Computed values

compound; space group; case; functional; remark; substitution energy [eV]
Ta2Pt2Se5Te3; P3m1, trigonal; Br on the Se site (site 5 of 5), sublattice concentration 1/20; DFT-LDA; doubtful: it includes the strain energy of another functional's geometry; -0.1